At the r2SCAN on r2SCAN+rVV10 geometries level, a C atom (in C2H5Zn; bonded to 2 H, C and Zn) of the adsorbed product of the step O-H* + ZnEt2 → O-ZnEt* + C2H6 on hydroxylated wurtzite ZnO(10-10), with 3.0 terminal OH, 3.0 bridging OH and 3.0 H2O per nm² (coverage 0.75 per nm²) (remark: the product may have lower forms) shows a net Bader charge of the carbon atom in the ground state of -0.20 e, a Bader charge of C with the core hole (hole charge included) of -1.13 e and a ΔN_Bader of the adsorbate (core-hole state minus ground state, overestimates charge transfer) of 0.19.
At the r2SCAN on r2SCAN+rVV10 geometries level, a C atom (in C4H13N2O3Si; bonded to 3 H and N; one of 4 alike) of the adsorbed product of the step O-SiH(NMe2)2* + O3 → O-Si(NMe2)2(OOOH)* (earlier: SiH(NMe2)3 binds at O-H and loses NMe2 as HNMe2) on α-cristobalite SiO₂(101) surface with 4.9 single silanol groups per nm² (coverage 0.61 per nm²) (remark: the product may have lower forms) shows a net Bader charge of the carbon atom in the ground state of 0.30 e, a Bader charge of C with the core hole (hole charge included) of -0.77 e, a ΔN_Bader of the adsorbate (core-hole state minus ground state, overestimates charge transfer) of 0.07 and an initial-state C 1s CLS range over like atoms (max − min) of 0.38 eV.